DFT results

According to DFT-r2SCAN, Zn3B7O13Cl (R3c) has an average volume per atom of 9.2 Å^3/atom.